Relaxed structures from a DFT study of Zn on Al's site at the P core of the 30° Shockley partial in AlP (F-43m)

They can include metastable forms and reference structures, such as a clean host or a free molecule. Learned potentials proposed many of the starting structures, and made any amorphous part.

The defect in the dipole's cell (Al287P288Zn, charge -1), relaxed in r2SCAN:
576
Lattice="20.7067 -18.9869 0.9243 19.6401 18.9869 -0.847 0 0 15.4947" pbc="T T T"
P 12.066 9.083 -0.364
Al 27.736 9.902 -0.303
P 16.601 5.923 -0.2
P 23.32 5.91 -0.171
Al 18.844 6.704 -0.168
Al 25.551 6.701 -0.225
P 18.816 9.074 -0.182
P 25.518 9.063 -0.228
Al 14.32 9.865 -0.247
Al 21.056 9.859 -0.177
P 14.346 12.241 -0.223
Al 23.291 13.013 -0.173
Al 23.39 3.543 -0.116
Al 16.668 3.556 -0.135
P 21.054 12.23 -0.143
Al 16.596 13.028 -0.15
P 16.661 15.401 -0.063
P 23.313 15.387 -0.099
Al 14.691 0.401 0.037
Al 21.279 0.384 0.026
Al 18.912 16.205 -0.042
P 12.534 -0.443 0.126
Al 25.949 -2.758 0.216
Al 12.521 -2.83 0.275
P 28.296 -6.704 0.369
Zn 10.364 -6.11 0.444
P 30.562 -3.471 0.36
Al 30.542 -5.865 0.457
P 10.402 -3.779 0.455
P 8.101 -6.758 0.577
Al 5.895 -2.803 0.683
Al 32.833 -2.72 0.792
P 5.932 -0.412 0.815
Al 3.778 0.425 0.922
P 39.81 -0.406 1.025
Al 37.59 0.395 1.087
P 33.004 -0.366 1.176
P 4.087 2.784 1.161
Al 6.363 3.553 1.226
P 6.419 5.927 1.325
Al 33.314 3.618 1.415
P 33.351 5.979 1.453
Al 8.681 6.687 1.499
P 9.249 -0.588 1.613
P 11.029 2.716 1.608
P 31.087 2.921 1.571
P 13.215 5.919 1.647
Al 28.886 6.773 1.597
P 28.872 9.125 1.612
Al 10.942 9.9 1.552
Al 13.269 3.546 1.72
P 26.676 5.927 1.705
Al 15.464 6.705 1.725
P 15.449 9.078 1.701
Al 24.406 9.858 1.714
P 29.005 -0.418 1.85
P 17.797 2.759 1.824
P 24.513 2.757 1.825
Al 20.033 3.545 1.835
Al 26.735 3.556 1.76
P 19.966 5.914 1.776
Al 22.203 6.701 1.765
P 22.171 9.07 1.756
Al 17.695 9.864 1.753
P 17.709 12.237 1.788
P 24.392 12.226 1.753
Al 19.951 13.027 1.804
Al 24.648 0.389 1.935
P 20.004 15.4 1.887
Al 22.244 16.201 1.863
P 15.721 -0.401 2.027
P 22.424 -0.407 1.966
Al 11.355 0.381 1.977
Al 17.94 0.392 1.98
P 18.092 -16.216 2.127
Al 20.325 -15.417 2.089
P 20.328 -3.56 2.102
Al 15.841 -2.775 2.132
Al 22.562 -2.773 2.106
P 20.392 -13.044 2.166
Al 22.632 -12.255 2.174
Al 15.936 -12.233 2.224
P 15.94 -9.867 2.248
P 22.656 -9.881 2.201
Al 18.169 -9.084 2.204
Al 24.899 -9.095 2.244
P 18.152 -6.714 2.187
P 24.893 -6.722 2.215
Al 20.383 -5.93 2.17
P 13.632 -3.576 2.227
P 27.096 -3.557 2.191
Al 29.337 -2.731 2.228
Al 31.064 0.647 2.17
Al 13.646 -5.956 2.275
Al 27.138 -5.927 2.283
Al 9.245 -2.911 2.277
P 29.409 -9.909 2.381
Al 11.471 -9.076 2.383
P 11.453 -6.744 2.412
P 31.669 -6.696 2.425
Al 6.989 -5.994 2.494
Al 33.929 -5.936 2.628
P 7.008 -3.619 2.568
Al 7.248 0.394 2.621
P 33.983 -3.564 2.712
Al 36.253 -2.781 2.805
P 2.749 -0.407 2.869
Al 0.538 0.402 2.924
P 36.466 -0.414 3.001
Al 34.245 0.366 3.099
P 7.542 2.72 3.147
P 34.392 2.757 3.317
Al 32.241 6.748 3.413
Al 9.824 3.461 3.48
Al 30.033 3.684 3.542
P 9.819 5.858 3.463
P 29.993 6.031 3.529
P 12.066 9.08 3.511
Al 12.064 6.692 3.563
Al 25.558 6.716 3.644
P 25.528 9.084 3.643
Al 14.317 9.869 3.627
Al 27.758 9.892 3.559
P 14.405 2.752 3.695
P 27.856 2.759 3.687
Al 16.655 3.541 3.743
P 16.594 5.913 3.675
P 23.328 5.919 3.7
Al 18.839 6.7 3.706
P 18.817 9.072 3.692
Al 21.058 9.862 3.696
P 14.338 12.246 3.653
P 21.064 12.236 3.732
Al 16.589 13.029 3.727
Al 23.302 13.027 3.7
Al 27.964 0.373 3.821
P 21.164 2.756 3.78
Al 23.391 3.549 3.754
P 16.644 15.402 3.818
P 23.361 15.407 3.772
Al 18.894 16.203 3.834
P 19.087 -0.404 3.91
P 25.74 -0.406 3.902
Al 14.534 0.388 3.929
Al 21.303 0.388 3.892
P 21.433 -16.21 4.021
Al 23.68 -15.414 4.03
Al 19.201 -2.773 4.031
P 12.277 -0.413 4.044
Al 16.973 -15.422 4.077
P 17.039 -13.045 4.146
P 23.752 -13.041 4.114
Al 19.271 -12.252 4.11
P 19.29 -9.878 4.138
Al 21.526 -9.09 4.135
P 21.514 -6.719 4.115
Al 17.032 -5.935 4.129
Al 23.754 -5.934 4.139
P 16.98 -3.565 4.064
P 23.7 -3.564 4.064
Al 12.487 -2.786 4.144
Al 25.939 -2.765 4.097
Al 26.001 -12.255 4.177
P 26.035 -9.877 4.193
Al 14.822 -9.089 4.199
P 14.814 -6.724 4.189
P 28.3 -6.699 4.243
P 30.575 -3.46 4.23
P 12.603 -9.891 4.284
Al 28.286 -9.086 4.294
Al 10.324 -5.934 4.31
Al 30.546 -5.859 4.329
P 10.254 -3.516 4.337
P 8.097 -6.731 4.439
Al 5.968 -2.797 4.542
P 6.228 -0.415 4.64
Al 32.868 -2.749 4.654
Al 3.965 0.392 4.767
Al 31.127 0.646 4.763
P 39.749 -0.407 4.909
Al 37.534 0.397 4.977
P 4.12 2.764 5.026
P 33.195 -0.428 5.069
Al 6.383 3.541 5.082
P 6.428 5.918 5.188
Al 33.338 3.62 5.281
P 33.362 5.978 5.333
Al 8.685 6.687 5.366
Al 10.942 9.902 5.424
P 10.983 2.682 5.507
P 31.129 2.901 5.456
P 13.202 5.899 5.525
Al 28.882 6.772 5.48
P 28.868 9.127 5.489
Al 13.244 3.519 5.604
Al 26.726 3.559 5.61
P 19.969 5.914 5.648
P 26.671 5.93 5.575
Al 15.455 6.695 5.598
Al 22.205 6.7 5.637
P 15.445 9.07 5.573
P 22.172 9.069 5.629
Al 17.692 9.859 5.626
Al 24.407 9.853 5.589
P 24.394 12.221 5.627
P 17.802 2.758 5.694
P 24.505 2.758 5.696
Al 20.037 3.545 5.707
P 17.709 12.233 5.658
Al 19.951 13.026 5.674
Al 22.248 16.207 5.721
P 15.737 -0.408 5.837
P 29.184 -0.355 5.754
Al 17.953 0.391 5.822
Al 24.619 0.389 5.819
P 20.008 15.401 5.75
P 22.403 -0.409 5.85
P 18.078 -16.215 6.001
Al 20.314 -15.415 5.964
P 20.388 -13.042 6.04
Al 22.627 -12.247 6.049
Al 20.386 -5.931 6.049
P 20.325 -3.561 5.983
Al 15.848 -2.779 5.987
Al 22.558 -2.775 5.983
Al 15.944 -12.233 6.099
P 15.945 -9.866 6.128
P 22.657 -9.874 6.074
Al 18.174 -9.084 6.081
Al 24.902 -9.087 6.119
P 18.156 -6.714 6.069
P 24.902 -6.712 6.089
Al 13.677 -5.956 6.122
P 13.634 -3.583 6.06
P 27.121 -3.537 6.062
Al 29.366 -2.695 6.1
Al 11.235 0.367 6.063
Al 11.473 -9.111 6.216
P 11.455 -6.753 6.218
Al 27.148 -5.912 6.156
P 29.41 -9.91 6.252
P 31.666 -6.695 6.298
Al 6.985 -5.994 6.398
Al 9.202 -2.901 6.397
Al 33.925 -5.934 6.511
P 6.977 -3.63 6.482
P 33.972 -3.562 6.609
Al 36.24 -2.774 6.689
P 2.774 -0.399 6.671
Al 7.12 0.413 6.712
Al 0.556 0.403 6.752
P 36.428 -0.405 6.915
Al 34.207 0.414 7.036
P 7.504 2.752 7.042
P 9.207 -0.589 7.084
P 34.397 2.784 7.203
P 9.811 5.87 7.339
Al 32.235 6.758 7.284
Al 9.801 3.478 7.369
Al 30.01 3.638 7.392
P 29.999 5.999 7.394
Al 12.06 6.695 7.436
P 12.065 9.082 7.383
Al 27.748 9.873 7.443
P 16.6 5.922 7.548
Al 25.554 6.702 7.522
P 25.521 9.071 7.519
Al 14.319 9.865 7.5
P 14.345 12.24 7.524
Al 27.988 0.419 7.638
P 14.429 2.756 7.565
P 27.825 2.782 7.551
Al 23.391 3.545 7.631
Al 16.667 3.554 7.613
P 23.323 5.914 7.576
Al 18.843 6.704 7.579
P 18.816 9.074 7.565
Al 21.056 9.859 7.57
P 21.056 12.231 7.605
Al 16.595 13.028 7.597
Al 23.291 13.016 7.575
P 23.31 15.389 7.648
P 25.768 -0.397 7.749
P 21.161 2.754 7.656
P 16.661 15.401 7.684
Al 18.911 16.206 7.705
P 19.052 -0.402 7.791
Al 14.692 0.398 7.785
Al 21.279 0.385 7.774
P 21.438 -16.211 7.885
Al 23.687 -15.416 7.889
P 16.961 -3.558 7.94
P 23.709 -3.559 7.935
Al 19.188 -2.771 7.906
P 12.53 -0.448 7.874
Al 16.981 -15.417 7.959
P 17.044 -13.042 8.023
P 23.754 -13.043 7.979
Al 19.275 -12.25 7.986
Al 26.006 -12.266 8.044
P 19.295 -9.878 8.013
Al 21.531 -9.089 8.01
P 21.521 -6.717 7.989
Al 17.021 -5.931 8.002
Al 23.76 -5.929 8.012
Al 12.555 -2.828 8.02
Al 25.949 -2.758 7.963
P 26.036 -9.886 8.065
Al 14.816 -9.086 8.072
P 14.792 -6.716 8.065
P 28.296 -6.704 8.117
P 30.562 -3.471 8.108
P 12.584 -9.863 8.158
Al 28.285 -9.092 8.167
Al 10.364 -6.084 8.196
Al 30.541 -5.865 8.205
P 10.394 -3.756 8.201
P 8.1 -6.759 8.32
Al 5.888 -2.799 8.43
Al 32.833 -2.721 8.539
P 5.934 -0.412 8.563
Al 3.777 0.426 8.669
P 39.81 -0.406 8.772
Al 37.59 0.395 8.835
P 33.004 -0.366 8.924
P 4.088 2.783 8.908
Al 6.364 3.55 8.973
P 6.42 5.924 9.072
Al 33.315 3.614 9.162
P 33.354 5.974 9.201
Al 8.681 6.687 9.246
P 31.087 2.921 9.319
Al 28.888 6.765 9.347
Al 10.942 9.9 9.299
P 9.254 -0.598 9.361
P 11.029 2.712 9.355
P 13.214 5.917 9.394
P 15.448 9.077 9.448
P 28.871 9.122 9.366
Al 13.269 3.544 9.468
Al 26.735 3.555 9.508
P 19.967 5.915 9.523
P 26.675 5.928 9.453
Al 15.464 6.704 9.472
Al 22.204 6.702 9.513
P 22.173 9.072 9.503
Al 17.695 9.863 9.501
Al 24.409 9.857 9.467
P 17.708 12.236 9.535
P 24.398 12.226 9.496
P 29.005 -0.418 9.597
P 17.797 2.759 9.571
P 24.513 2.758 9.573
Al 20.033 3.545 9.582
Al 19.949 13.027 9.551
P 20.003 15.401 9.634
Al 22.242 16.203 9.613
P 22.424 -0.406 9.714
Al 11.358 0.379 9.731
Al 17.941 0.392 9.728
Al 24.648 0.389 9.682
Al 20.325 -15.417 9.837
P 15.72 -0.401 9.775
P 18.092 -16.217 9.875
P 20.392 -13.044 9.914
Al 22.632 -12.255 9.922
P 22.656 -9.881 9.949
P 18.157 -6.715 9.934
Al 20.387 -5.93 9.917
P 20.328 -3.56 9.85
P 27.096 -3.557 9.938
Al 15.847 -2.773 9.881
Al 22.562 -2.773 9.853
Al 31.064 0.647 9.918
Al 15.938 -12.236 9.971
P 15.944 -9.869 9.996
Al 18.173 -9.085 9.951
Al 24.9 -9.095 9.991
P 24.894 -6.722 9.963
Al 13.674 -5.95 10.018
Al 27.138 -5.927 10.031
P 13.632 -3.574 9.98
Al 29.337 -2.731 9.975
P 29.409 -9.91 10.128
Al 11.474 -9.107 10.127
Al 9.231 -2.906 10.06
P 11.454 -6.747 10.153
P 31.668 -6.697 10.172
Al 6.99 -5.983 10.275
P 6.999 -3.615 10.318
Al 33.929 -5.936 10.375
Al 7.245 0.391 10.373
P 33.983 -3.564 10.46
Al 36.253 -2.781 10.552
P 2.749 -0.406 10.616
P 36.466 -0.414 10.749
Al 0.538 0.403 10.671
Al 34.245 0.366 10.848
P 7.544 2.717 10.893
P 34.392 2.757 11.066
Al 9.826 3.46 11.229
P 9.819 5.857 11.21
Al 32.241 6.748 11.158
Al 30.033 3.685 11.291
P 29.993 6.032 11.279
Al 12.064 6.692 11.31
P 12.066 9.08 11.258
Al 27.759 9.892 11.322
P 14.405 2.752 11.443
P 27.856 2.759 11.435
P 16.595 5.913 11.423
P 23.328 5.919 11.448
Al 25.558 6.716 11.395
P 18.817 9.072 11.439
P 25.529 9.084 11.393
Al 14.317 9.869 11.375
Al 21.058 9.862 11.444
P 14.338 12.246 11.4
Al 23.302 13.027 11.449
P 21.164 2.756 11.527
Al 16.655 3.541 11.491
Al 23.391 3.549 11.502
Al 18.839 6.7 11.454
P 21.064 12.237 11.475
Al 16.589 13.029 11.474
P 23.36 15.407 11.519
P 25.74 -0.406 11.649
Al 21.303 0.388 11.639
Al 27.964 0.373 11.568
P 16.644 15.402 11.565
Al 18.893 16.203 11.582
P 19.086 -0.404 11.657
Al 14.534 0.388 11.681
P 21.433 -16.21 11.768
Al 16.973 -15.422 11.825
Al 23.68 -15.414 11.777
P 16.979 -3.564 11.813
P 23.7 -3.564 11.811
Al 19.201 -2.773 11.779
Al 25.939 -2.765 11.844
P 12.277 -0.412 11.796
P 17.039 -13.045 11.895
P 23.752 -13.041 11.862
Al 19.271 -12.252 11.858
Al 26.001 -12.256 11.924
P 19.289 -9.878 11.887
P 26.035 -9.878 11.94
Al 14.823 -9.089 11.944
Al 21.526 -9.09 11.882
P 14.815 -6.724 11.934
P 21.513 -6.718 11.864
Al 17.033 -5.935 11.872
Al 23.754 -5.934 11.887
Al 12.488 -2.785 11.908
P 12.604 -9.891 12.03
Al 28.286 -9.087 12.042
P 28.3 -6.699 11.99
P 30.574 -3.46 11.977
Al 10.326 -5.935 12.097
Al 30.546 -5.859 12.077
P 10.256 -3.516 12.095
P 8.097 -6.732 12.2
Al 5.967 -2.797 12.306
Al 32.868 -2.748 12.402
P 6.227 -0.415 12.39
Al 3.964 0.392 12.515
Al 31.127 0.647 12.511
P 39.748 -0.407 12.657
Al 37.533 0.398 12.724
P 33.195 -0.427 12.817
P 4.12 2.765 12.773
Al 6.383 3.541 12.829
P 6.429 5.919 12.934
Al 33.336 3.625 13.029
P 33.359 5.983 13.081
Al 8.685 6.687 13.113
P 31.129 2.901 13.204
Al 28.881 6.782 13.23
P 28.87 9.132 13.245
Al 10.942 9.902 13.171
P 10.984 2.685 13.255
P 13.203 5.9 13.272
P 26.672 5.93 13.323
Al 15.456 6.696 13.345
P 15.445 9.071 13.32
Al 24.406 9.855 13.343
P 17.802 2.759 13.442
P 24.505 2.758 13.443
Al 13.244 3.521 13.352
Al 26.726 3.559 13.358
P 19.968 5.914 13.395
Al 22.204 6.7 13.385
P 22.17 9.069 13.376
Al 17.693 9.86 13.373
P 17.71 12.233 13.405
P 24.387 12.221 13.37
Al 19.952 13.026 13.421
P 29.184 -0.355 13.501
Al 20.037 3.545 13.454
P 20.009 15.401 13.498
Al 22.249 16.206 13.471
P 15.738 -0.407 13.586
P 22.403 -0.409 13.597
Al 17.952 0.391 13.57
Al 24.619 0.389 13.567
P 18.078 -16.215 13.749
Al 20.313 -15.415 13.712
P 20.325 -3.561 13.731
Al 15.841 -2.78 13.738
Al 22.557 -2.775 13.73
P 20.387 -13.042 13.788
Al 15.941 -12.229 13.847
Al 22.627 -12.247 13.796
P 22.656 -9.874 13.822
Al 18.17 -9.083 13.829
P 18.15 -6.713 13.816
P 24.901 -6.712 13.837
Al 20.382 -5.931 13.796
P 13.633 -3.584 13.816
P 27.121 -3.537 13.809
Al 29.366 -2.695 13.848
Al 11.232 0.37 13.818
P 15.941 -9.863 13.877
Al 24.902 -9.088 13.867
Al 13.654 -5.963 13.866
Al 27.148 -5.912 13.904
P 29.41 -9.91 13.999
Al 11.472 -9.081 13.961
P 11.461 -6.75 13.96
P 31.666 -6.695 14.046
Al 6.988 -6.003 14.181
P 6.985 -3.633 14.232
Al 9.218 -2.906 14.182
Al 33.926 -5.934 14.258
P 33.972 -3.562 14.357
Al 36.24 -2.774 14.437
P 2.773 -0.399 14.419
Al 0.556 0.403 14.499
Al 7.121 0.418 14.464
P 36.428 -0.404 14.662
P 9.203 -0.579 14.832
Al 34.207 0.417 14.783
P 7.502 2.758 14.79
P 34.396 2.787 14.951
Al 32.231 6.771 15.032
Al 9.801 3.479 15.116
Al 30.01 3.641 15.14
P 9.811 5.871 15.086
P 29.999 6 15.142
Al 12.06 6.696 15.184
P 14.431 2.76 15.313
P 27.825 2.782 15.299
Al 27.988 0.419 15.385
P 21.16 2.752 15.404
P 19.052 -0.402 15.538
P 25.768 -0.397 15.496
P 21.438 -16.211 15.632
Al 23.687 -15.416 15.637
Al 16.981 -15.415 15.706
P 23.754 -13.043 15.726
Al 19.273 -12.249 15.734
P 21.518 -6.717 15.737
P 16.96 -3.558 15.688
P 23.708 -3.559 15.682
Al 19.186 -2.772 15.654
P 17.042 -13.04 15.77
Al 26.006 -12.265 15.791
P 19.293 -9.876 15.76
P 26.036 -9.885 15.812
Al 14.805 -9.078 15.82
Al 21.528 -9.089 15.758
P 14.783 -6.711 15.814
Al 17.009 -5.931 15.75
Al 23.758 -5.93 15.759
P 12.576 -9.854 15.906
Al 28.285 -9.091 15.914
